Computed values

At the ωB97X-D3(BJ) level, the metathesis reaction ScBr3 + Al(C2H5)3 → Sc(C2H5)Br2 + Al(C2H5)2Br in the gas phase shows a distance between the Sc and Br atoms of the reacting bond in the first reactant of 2.41 Å, a Mayer bond order of the first reactant's reacting scandium–bromine bond of 1.12, a Sc partial charge in the first reactant (Hirshfeld scheme) of 0.59 e, an internuclear distance of the reacting Al–C bond in the second reactant of 1.96 Å, an Al–C Mayer bond order in the second reactant (reacting bond) of 1.03 and an Al Hirshfeld charge (reactant 2) of 0.57 e. According to ωB97X-D3(BJ), the metathesis reaction ScBr3 + SiH(CH3)3 → ScHBr2 + SiBr(CH3)3 in the gas phase has a distance between the Sc and Br atoms of the reacting bond in the first reactant of 2.41 Å, a Mayer bond order of the first reactant's reacting scandium–bromine bond of 1.12, a Sc partial charge in the first reactant (Hirshfeld scheme) of 0.59 e, an internuclear distance of the reacting Si–H bond in the second reactant of 1.49 Å, a Si–H Mayer bond order in the second reactant (reacting bond) of 0.94 and a Si Hirshfeld charge (reactant 2) of 0.36 e.